Compound  Space group  Method  Result  experiment
thorium titanate  C2/m  PBEsol  mass per unit volume 6.16 g/cc  density 6.08 g/cm³ (synthetic, solid-state reaction at 1610 C, X-ray diffraction)
TlBe2F5  P321  r2SCAN+rVV10  mass per unit volume 4.81 g/cc; formation energy ΔEcp relative to the most competing phases 2 meV/atom; cohesive energy 4.96 eV per atom  -